First-principles data

Formula	Theory	Remark	Result
single Bi adatom at an A step (with a square microfacet) of Ir(111)	RPBE	the same calculation in r2SCAN+rVV10 missed its lab check on barriers	hopping barrier on the upper terrace 0.250 eV; hopping barrier along the step's foot 0.554 eV; barrier for descending the step by a hop, from its upper edge 0.139 eV; Ehrlich-Schwoebel barrier by a hop (descent saddle less terrace saddle) -0.139 eV
single Ni adatom at an A step (with a square microfacet) of Al(111)	r2SCAN+rVV10	this method missed its lab check on barriers; the adatom is metastable, as it's lower once it enters or rearranges the surface; it may sink or react before it hops	hopping barrier on the upper terrace 0.093 eV; hopping barrier along the step's foot 0.849 eV; barrier for descending the step by a hop, from its upper edge 0.141 eV; Ehrlich-Schwoebel barrier by a hop (descent saddle less terrace saddle) 0.048 eV; barrier for descending the step by exchange, from its upper edge 0.141 eV; Ehrlich-Schwoebel barrier by exchange (descent saddle less terrace saddle) 0.048 eV
Pd/Ag(100), single adatom at a close-packed step	r2SCAN+rVV10	this method missed its lab check on barriers	hopping barrier on the upper terrace 0.830 eV; hopping barrier along the step's foot 0.462 eV; barrier for descending the step by a hop, from its upper edge 1.173 eV; Ehrlich-Schwoebel barrier by a hop (descent saddle less terrace saddle) 0.336 eV; barrier for descending the step by exchange, from its upper edge 0.426 eV; Ehrlich-Schwoebel barrier by exchange (descent saddle less terrace saddle) -0.411 eV